Computed values

rhombohedral antimony(III) telluride (R$\bar{3}$m), Cr interstitial
functional: r2SCAN+rVV10
Cr–Te nearest-neighbour bond length for charge +1: 2.86 Å